Computed values

When the reaction HfCl4 → HfCl3* + Cl* at a full inhibitor layer of pinacolborane (bound by HBpin + H* → BC6H12O2* + H2; 3.3 per nm²) on amorphous HfO2 with 6.7 OH/nm² (1.19 nm² supercell) is calculated with r²SCAN+rVV10 (remark: not checked against measurements; one patch of a glass that a learned potential made; the top may be a constrained point on the way into the layer), the transition-state energy referenced to the reactants at infinite separation is 2.77 eV and the transition-state destabilization by the inhibitor (positive if raised), inhibited minus uninhibited surface at their respective best sites is 5.04 eV.